Computed values

Calculations on the elementary step cyclo[C(C(CH2)(CH3))CHCHC(CH3)CHCH]* + O* -> cyclo[C(C(CH2)2)CHCHC(CH3)CHCH]* + OH* on the Ru(10-15) surface with rev-vdW-DF2 yield a C-H bond length in the transition state (breaking bond) of 1.46 Å, a H···O distance in the TS geometry (bond making) of 1.21 Å, a magnitude of the TS imaginary frequency with the slab atoms held fixed of 1531 cm⁻¹, a q_Bader(ads) at the TS of -1.18 e and a zero-point energy contribution to the forward activation barrier of -0.18 eV.

Calculations on CH3CH2OH* → CH2CH2OH* + H* on Mo(110) already carrying 5.3 × 10¹⁴ Br adatoms/cm² (supercell area of 1.12 nm²) with rev-vdW-DF2 yield a C-H bond length in the transition state (breaking bond) of 1.54 Å, a magnitude of the TS imaginary frequency with the slab atoms held fixed of 965 cm⁻¹, a q_Bader(ads) at the TS of -0.39 e and a zero-point energy contribution to the forward activation barrier of -0.15 eV.

Calculations on CH3CH(CH2)CH3* → CH3CH(CH)CH3* + H* on Al/Co-terminated CoAl(110) with rev-vdW-DF2 yield a C-H bond length in the transition state (breaking bond) of 1.65 Å, a magnitude of the TS imaginary frequency with the slab atoms held fixed of 696 cm⁻¹, a q_Bader(ads) at the TS of -0.63 e and a zero-point energy contribution to the forward activation barrier of -0.09 eV.

Calculations on C2H5* dissociation to C2H4* + H* at the (111) surface of iridium with rev-vdW-DF2 yield a C-H bond length in the transition state (breaking bond) of 1.51 Å, a magnitude of the TS imaginary frequency with the slab atoms held fixed of 739 cm⁻¹, a q_Bader(ads) at the TS of 0.01 e and a zero-point energy contribution to the forward activation barrier of -0.12 eV.

With rev-vdW-DF2, we obtain for C2H6* dissociation to C2H5* + H* at the (111) surface of copper a C-H bond length in the transition state (breaking bond) of 1.80 Å, a magnitude of the TS imaginary frequency with the slab atoms held fixed of 745 cm⁻¹, a q_Bader(ads) at the TS of -0.18 e and a zero-point energy contribution to the forward activation barrier of -0.16 eV.

With rev-vdW-DF2, we obtain for CH3NHCCH2* → CH2CNHCH2* + H* on Co/Si-terminated CoSi(100) a C-H bond length in the transition state (breaking bond) of 1.62 Å, a magnitude of the TS imaginary frequency with the slab atoms held fixed of 753 cm⁻¹, a q_Bader(ads) at the TS of -0.76 e and a zero-point energy contribution to the forward activation barrier of -0.16 eV.

Calculations on the reaction CH2NH2* → CHNH2* + H* on Si-terminated MnP-type RhSi(011) (axes b < a < c) with rev-vdW-DF2 yield a C-H bond length in the transition state (breaking bond) of 1.59 Å, a magnitude of the TS imaginary frequency with the slab atoms held fixed of 477 cm⁻¹, a q_Bader(ads) at the TS of -0.40 e and a zero-point energy contribution to the forward activation barrier of -0.19 eV.

Calculations on the reaction cyclo[C(CH2CH3)(O)CHCCHCH]* → cyclo[C(CH2CH3)(O)CCCHCH]* + H* on Rh(211) with rev-vdW-DF2 yield a C-H bond length in the transition state (breaking bond) of 1.55 Å, a magnitude of the TS imaginary frequency with the slab atoms held fixed of 748 cm⁻¹, a q_Bader(ads) at the TS of -0.78 e and a zero-point energy contribution to the forward activation barrier of -0.14 eV.

Calculations on dissociation of adsorbed CH3CCHCCH2 into CH2CCHCCH2* and H* on Al-terminated RuAl(100) with rev-vdW-DF2 yield a C-H bond length in the transition state (breaking bond) of 1.79 Å, a magnitude of the TS imaginary frequency with the slab atoms held fixed of 818 cm⁻¹, a q_Bader(ads) at the TS of -2.47 e and a zero-point energy contribution to the forward activation barrier of -0.19 eV.

With rev-vdW-DF2, we obtain for N(CH3)2* → CH3NCH2* + H* on N/Ti-terminated TiN(100) (remark: the saddle has no imaginary mode on a rigid slab) a C-H bond length in the transition state (breaking bond) of 2.22 Å, a q_Bader(ads) at the TS of -0.57 e and a zero-point energy contribution to the forward activation barrier of -0.12 eV.

With rev-vdW-DF2, we obtain for cyclopentadiene dehydrogenation (C5H6* → C5H5* + H*) on Al/Rh-terminated RhAl(110) a C-H bond length in the transition state (breaking bond) of 1.58 Å, a magnitude of the TS imaginary frequency with the slab atoms held fixed of 1195 cm⁻¹, a q_Bader(ads) at the TS of -0.66 e and a zero-point energy contribution to the forward activation barrier of -0.18 eV.

With rev-vdW-DF2, we obtain for dissociation of adsorbed CH3CH2CH2C into CH3CH2CHC* and H* on Si-terminated NbSi2(10-12) a C-H bond length in the transition state (breaking bond) of 1.63 Å, a magnitude of the TS imaginary frequency with the slab atoms held fixed of 820 cm⁻¹, a q_Bader(ads) at the TS of -1.56 e and a zero-point energy contribution to the forward activation barrier of -0.17 eV.